1. gaseous BMe3(SMe2), name: (dimethyl sulfide)trimethylboron: ωB97M-V//ωB97X-D3(BJ) (remark: the ion is at best metastable) S 3p weight in the excess-electron MO of the fragmented anion 80 %, C 2p weight in the excess-electron MO of the fragmented anion 12 %, H 1s weight in the excess-electron MO of the fragmented anion 5 %, rms radius of the added electron's orbital after fragmentation of the anion 1.9 Å